Simulation summary

clean Si(111) 2×2 surface with Si adatoms, reaction Sb(CH3)3(g) → Sb(CH3)2* + CH3* (dissociative adsorption; Sb(CH3)2 goes to the Si rest atom and CH3 to the Si adatom) at an adatom and the nearest rest atom (bare Si and bare Si), A = 1.54 nm² per surface cell
functional: r2SCAN+rVV10
r(Sb-Si), bond formed, in the product geometry: 2.61 Å
r(C-Si), bond formed, in the product geometry: 1.88 Å